Zr8Re (C2/m) by Eliashberg theory (on r2SCAN's linear response, with PBEsol's spin-orbit correction) -> coherence length without defects 7 nm, product of λ and the phonons' mean square energy in r2SCAN, with any correction for spin-orbit coupling 245 meV², logarithmic mean energy of the phonons that couple in r2SCAN, with any correction for spin-orbit coupling 10.7 meV